reaction SiClI2* → SiI2* + Cl* on Si-terminated ZrSi2(021) (axes c < a < b)
functional: rev-vdW-DF2
remark: this method missed its lab check; the saddle has no imaginary mode on a rigid slab; the surface itself rearranges; the saddle is mainly another motion than the bond's breaking
E_a from the adsorbed reactant: 0.35 eV

a-In2O3, O atom (bonded to 4 In at 2.11 to 2.24 Å), defect-free, quenched sample 2
functional: r²SCAN
remark: such values missed their lab check; a learned potential made the glass
nuclear quadrupole coupling constant C_Q of ¹⁷O: 2.49 MHz
η_Q: 0.40

hafnon (HfSiO4), missing Hf atom (v_Hf), in its lowest form at each charge
functional: r²SCAN
remark: a doubtful state; not checked against measurements
lowest principal value of the defect elastic dipole, q = -4, Fermi energy at the valence-band maximum (expansion positive): 17.1 eV
intermediate principal value of the elastic dipole tensor (positive = expansive) for charge state -4, Fermi level at the VBM: 17.1 eV
elastic dipole tensor, max. principal value (q = -4, E_F at VBM, > 0 for expansion): 26.7 eV

4-layer stack of H-MoTe2 in AbA CaC AcA CaC stacking, sites lettered from the bottom, anions in capitals
functional: rev-vdW-DF2 with spin-orbit coupling
remark: not checked against measurements
calculated VBM–CBM gap: 0.75 eV

the reaction CH3CH2CH2CH2* → CH3CH2CH2CH* + H* on Al-terminated Al3Ti(110)
functional: harmonic transition-state theory on optB88-vdW//rev-vdW-DF2
remark: the same calculation in rev-vdW-DF2 missed its lab check on barriers
log₁₀ of the forward rate constant k_f (s⁻¹) at 200 °C: 2.1
log₁₀ of the forward rate constant k_f (s⁻¹) at 300 °C: 4.0
log₁₀ of the forward rate constant k_f (s⁻¹) at 400 °C: 5.3
log10 k_b (s⁻¹ per site, unit coverages) at 300 °C: 5.6

4H-SiC, C-site Cl next to a missing C atom (Cl_C–v_C), on the hexagonal site of C and the hexagonal site of C, net spin 0 μB at charge +1 and 1 μB at charge 0
functional: HISS
remark: the carrier changes its orbital on the way; from an extrapolated curve; such barriers missed their lab check, and real ones can be far lower
classical electron capture barrier at charge +1 from the configuration coordinate diagram: 0.01 eV
classical barrier for hole capture at charge state 0 (configuration-coordinate diagram): 2.42 eV

SiN:H (Si-rich, amorphous, H content 13 at.%, model Si52N56H16), reaction Si-Si + H2O → Si-OH + H-Si of one molecule with one Si-Si bond, at one 2.34 Å bond picked as typical, with the attacked Si bonded to 3 N and 1 Si, and the leaving Si to 2 N and 2 Si at angles of 98°, 118° and 121° to the bond, in the product
functional: r2SCAN+rVV10
remark: the glass is a bond-switching model
separation between the attacked Si and the departing Si: 2.94 Å
distance of the molecule's oxygen atom from the attacked silicon atom: 1.68 Å
O(molecule)–H(transferred) distance: 2.24 Å
Si(leaving)–H(transferred) distance: 1.46 Å

amorphous Al2O3 with 7.2 F/nm², reaction Al* + TMEDA(g) → Al(TMEDA)* (TMEDA = tetramethylethylenediamine) at a top Al atom (originally bonded to 2 O and 2 F), 1.11 nm² cell
functional: rev-vdW-DF2//r2SCAN+rVV10
remark: not checked against measurements; one patch of a glass that a learned potential made; the surface is metastable, as it has a lower form
ΔE_rxn for the ligand-uptake step: -1.94 eV

amorphous gallium-zinc oxide (1:2 Ga:Zn), H atom (nearest O at 0.977 and 2.46 Å; its O has Ga at 1.91 Å (which has 4 O), Zn at 1.99 Å (4 O), Zn at 2.46 Å (5 O)) at interstitial H (charge 0; as a hydroxyl; nearest metals Ga at 2.4 Å, Zn at 2.5 Å, Ga at 2.6 Å, Zn at 2.7 Å and Zn at 2.8 Å)
functional: LAK on r2SCAN geometries
remark: a learned potential made the glass; this form is never the stable one in HSE06
s-orbital spin population in the atom's PAW sphere: -0.002 electrons

amorphous indium-zinc oxide (2:1 In:Zn), O atom (bonded to 4 In; 3.62 Å from the defect) at interstitial H (charge -1; as a hydroxyl; nearest metals Zn at 2.6 Å, In at 2.7 Å, In at 2.8 Å, Zn at 2.9 Å and In at 3.1 Å)
functional: r²SCAN
remark: not checked against measurements; a learned potential made the glass; it may ionize in a larger cell; metals trap two of the electrons, and in HSE06 such forms are almost never as stable as charge +1; without the cell's charged background, about 0.2 eV higher per unit of positive charge; with the core hole its sign may differ
O 1s binding energy shift in the initial-state approximation, relative to the O mean in the pristine film: -0.17 eV
change in the atom's initial-state O 1s binding energy on introducing the defect: 0.02 eV

Ta(NtBu)(NEt2)3 adsorbed on bare Ge(100), with buckled dimers (p(2×2)), coverage 0.39 per nm², intact
functional: r2SCAN+rVV10
remark: this method missed its lab check
energy of adsorption, negative when adsorption is favorable: -1.96 eV

conversion of aqueous [Co(H2O)6]²⁺ to [Co(C2H3N4)(H2O)5]⁺ by uptake of C2H3N4⁻ and loss of H2O, ligand, in any protonation state: 3-amino-1,2,4-triazole
functional: r2SCAN-D4/SMD//B3LYP-D4 with 12 explicit outer waters
remark: the same calculation in ωB97M-V/SMD missed its lab check; the method's mean absolute error on like measurements is 1.9 log units
log₁₀ K_bind (25 °C): 8.5

clean Mo(110), reaction [C4H9S]* + Ru(tmm)(CO)3 → [C4H9S]Ru(tmm)(CO)2* + CO (Ru(tmm)(CO)3 = tricarbonyl(trimethylenemethane)ruthenium) at a full inhibitor layer of butanethiol (bound by BuSH → C4H9S* + ½ H2; 5.9 per nm²), 1.54 nm² cell, gas at 10 Pa
functional: transition-state theory on r2SCAN+rVV10
remark: not checked against measurements; from a constrained structure, not a true saddle; other bonds change too; with estimated vibrations
log10(ν / s⁻¹) of the reaction out of the adsorbed state at 250 °C: 10.8
log k (base 10, k in s⁻¹) for the surface reaction from the adsorbed state at 250 °C: -21.1

bare amorphous HfO2, reaction Hf(CF3COO)3* + CF3COOH(g) → Hf(CF3COO)4* + H* (on O) at a top Hf atom (originally bonded to 5 O), 1.19 nm² cell
functional: rev-vdW-DF2//r2SCAN+rVV10
remark: not checked against measurements; a state may be metastable; crowded by its periodic images; one patch of a glass that a learned potential made
ΔE_rxn for the ligand-uptake step: -1.07 eV

amorphous Al2O3 film between (110)-oriented tungsten electrodes, O atom (bonded to 4 Al at 1.87 to 2.05 Å; 3.7 Å into the amorphous Al2O3 from the electrode's outer plane) in a stack
functional: LAK ΔSCF on r2SCAN geometries
remark: atoms' shifts narrowly missed their lab check; one small model of the interface; the stack has a lower, rebuilt form; the shift's zero is unsure by a few tenths of an eV
O 1s core-level shift with respect to the mean binding energy in a-Al2O3 3–5.5 Å from the metal: 0.19 eV

cubic Ni3Si in Pm-3m, no. 221, neutral missing Si atom (v_Si), removed Si referred to the pure element
functional: PBEsol on rescaled r2SCAN geometries
remark: not checked against measurements
formation energy: 4.10 eV